DFT results

At the HISS level, V_O in a-In-Ga-Zn-O (In:Ga:Zn = 10:1:1) (N = 177 atoms, sample 5) (remark: a learned potential made the glass; not checked against measurements) shows a long-range migration barrier from the deepest site (charge +2) of 1.41 eV.
At the DD-PBE0 level, O-site vacancy in an amorphous InGaZnO4 model cooled at 3 K/ps (N = 168 atoms, sample 2) (remark: a learned potential made the glass; not checked against measurements; corrected for the glass's own relaxation) shows a long-range migration barrier from the deepest site (charge +2) of 1.71 eV.
According to HISS, O-site vacancy in 1:2 Ga:Zn amorphous oxide (cation atomic ratio) (N = 156 atoms, sample 1) (remark: a learned potential made the glass; not checked against measurements) has a long-range migration barrier from the deepest site (charge +2) of 1.71 eV.
At the HISS level, hydrogen interstitial (H_i) in amorphous Ga2O3 (N = 180 atoms, sample 1) (remark: a learned potential made the glass; the activation energy is too high, to judge by measurements) shows a long-range migration barrier from the deepest site (charge +1) of 1.70 eV.
At the HISS level, O-site vacancy in 1:1 Ga:Zn amorphous oxide (cation atomic ratio) (N = 162 atoms, sample 7) (remark: a learned potential made the glass; not checked against measurements) shows a long-range migration barrier from the deepest site (charge +2) of 2.05 eV.
At the r²SCAN level, an O vacancy in amorphous In-Ga-Zn oxide (In:Ga:Zn = 3:2:1) (174-atom sample no. 6) (remark: a learned potential made the glass; not checked against measurements) shows a long-range migration barrier from the deepest site (charge +2) of 1.30 eV.
According to r²SCAN, interstitial H in non-crystalline Ga-Zn oxide of metal ratio Ga:Zn = 1:5 (N = 150 atoms, sample 3) (remark: a learned potential made the glass; the activation energy is too high, to judge by measurements) has a long-range migration barrier from the deepest site (charge +1) of 0.95 eV.
At the HSE06 (relaxed in HSE06) level, interstitial H in amorphous In-Ga-Zn oxide (In:Ga:Zn = 3:1:2) (168-atom sample no. 5) (remark: a learned potential made the glass; the activation energy is too high, to judge by measurements; the highest saddle's energy is only estimated) shows a long-range migration barrier from the deepest site (charge +1) of 1.23 eV.
According to HISS, V_O in a-In-Ga-Zn-O (In:Ga:Zn = 1:1:2) (N = 162 atoms, sample 2) (remark: a learned potential made the glass; not checked against measurements; the highest saddle's energy is only estimated) has a long-range migration barrier from the deepest site (charge +2) of 1.42 eV.
At the r²SCAN level, interstitial H in non-crystalline In-Zn oxide of metal ratio In:Zn = 1:5 (N = 150 atoms, sample 3) (remark: a learned potential made the glass; the activation energy is too high, to judge by measurements) shows a long-range migration barrier from the deepest site (charge +1) of 1.23 eV.
According to HISS, O-site vacancy in 1:2 In:Zn amorphous oxide (cation atomic ratio) (average over samples) (remark: a learned potential made the glass; not checked against measurements) has a long-range migration barrier from the deepest site (charge +2) of 1.34 eV.
According to r²SCAN, interstitial H in non-crystalline In-Ga oxide of metal ratio In:Ga = 3:1 (N = 180 atoms, sample 2) (remark: a learned potential made the glass; the activation energy is too high, to judge by measurements) has a long-range migration barrier from the deepest site (charge +1) of 1.36 eV.
According to r²SCAN, interstitial H in amorphous In-Ga-Zn-O with an In:Ga:Zn atomic ratio of 1:3:2 (N = 168 atoms, sample 2) (remark: a learned potential made the glass; the activation energy is too high, to judge by measurements) has a long-range migration barrier from the deepest site (charge +1) of 1.33 eV.
At the r²SCAN level, V_O in a-In-Ga-Zn-O (In:Ga:Zn = 4:1:1) (N = 174 atoms, sample 7) (remark: a learned potential made the glass; not checked against measurements) shows a long-range migration barrier from the deepest site (charge +2) of 1.35 eV.
At the HISS level, interstitial H in non-crystalline Ga-Zn oxide of metal ratio Ga:Zn = 5:1 (N = 174 atoms, sample 4) (remark: a learned potential made the glass; the activation energy is too high, to judge by measurements) shows a long-range migration barrier from the deepest site (charge +1) of 1.74 eV.
At the HISS level, interstitial H in amorphous In-Ga-Zn-O with an In:Ga:Zn atomic ratio of 4:2:3 (N = 168 atoms, sample 1) (remark: a learned potential made the glass; the activation energy is too high, to judge by measurements; the highest saddle's energy is only estimated) shows a long-range migration barrier from the deepest site (charge +1) of 1.70 eV.
According to r²SCAN, interstitial H in amorphous In-Ga-Zn oxide (In:Ga:Zn = 5:1:6) (162-atom sample no. 1) (remark: a learned potential made the glass; the activation energy is too high, to judge by measurements) has a long-range migration barrier from the deepest site (charge +1) of 1.17 eV.
According to DD-PBE0, V_O in a-In-Ga-Zn-O (In:Ga:Zn = 5:1:3) (N = 168 atoms, sample 4) (remark: a learned potential made the glass; not checked against measurements; corrected for the glass's own relaxation) has a long-range migration barrier from the deepest site (charge +2) of 1.71 eV.
According to HSE06 (relaxed in HSE06), interstitial H in amorphous In-Ga-Zn oxide (In:Ga:Zn = 1:2:1) (171-atom sample no. 2) (remark: a learned potential made the glass; the activation energy is too high, to judge by measurements) has a long-range migration barrier from the deepest site (charge +1) of 1.29 eV.
According to HSE, interstitial H in amorphous In-Ga-Zn-O with an In:Ga:Zn atomic ratio of 1:4:1 (N = 174 atoms, sample 2) (remark: a learned potential made the glass; the activation energy is too high, to judge by measurements) has a long-range migration barrier from the deepest site (charge +1) of 1.42 eV.
At the HSE level, interstitial H in non-crystalline In-Zn oxide of metal ratio In:Zn = 5:1 (average over samples) (remark: a learned potential made the glass; the activation energy is too high, to judge by measurements) shows a long-range migration barrier from the deepest site (charge +1) of 1.30 eV.
According to HSE06 (relaxed in HSE06), interstitial H in amorphous In-Zn oxide (In:Zn = 1:1) (162-atom sample no. 3) (remark: a learned potential made the glass; the activation energy is too high, to judge by measurements) has a long-range migration barrier from the deepest site (charge +1) of 1.14 eV.
At the HISS level, V_O in a-In-Ga-Zn-O (In:Ga:Zn = 3:1:1) (N = 168 atoms, sample 5) (remark: a learned potential made the glass; not checked against measurements; corrected for the glass's own relaxation) shows a long-range migration barrier from the deepest site (charge +2) of 1.10 eV.
According to DD-PBE0, interstitial H in amorphous In2O3 (180-atom sample no. 7) (remark: a learned potential made the glass; the activation energy is too high, to judge by measurements) has a long-range migration barrier from the deepest site (charge +1) of 1.30 eV.
According to HSE06 (relaxed in HSE06), an O vacancy in amorphous In-Zn oxide (In:Zn = 2:1) (168-atom sample no. 6) (remark: a learned potential made the glass; not checked against measurements) has a long-range migration barrier from the deepest site (charge +2) of 0.92 eV.
According to HSE06 (relaxed in HSE06), interstitial H in non-crystalline Ga-Zn oxide of metal ratio Ga:Zn = 2:1 (average over samples) (remark: a learned potential made the glass; the activation energy is too high, to judge by measurements) has a long-range migration barrier from the deepest site (charge +1) of 1.33 eV.
According to DD-PBE0, O-site vacancy in 1:3 In:Zn amorphous oxide (cation atomic ratio) (N = 153 atoms, sample 3) (remark: a learned potential made the glass; not checked against measurements; the highest saddle's energy is only estimated) has a long-range migration barrier from the deepest site (charge +2) of 1.68 eV.
According to HSE06 (relaxed in HSE06), interstitial H in amorphous In-Ga-Zn-O with an In:Ga:Zn atomic ratio of 1:3:6 (N = 154 atoms, sample 6) (remark: a learned potential made the glass; the activation energy is too high, to judge by measurements) has a long-range migration barrier from the deepest site (charge +1) of 1.10 eV.
According to HSE06 (relaxed in HSE06), V_O in a-In-Ga-Zn-O (In:Ga:Zn = 2:1:3) (average over samples) (remark: a learned potential made the glass; not checked against measurements) has a long-range migration barrier from the deepest site (charge +2) of 1.42 eV.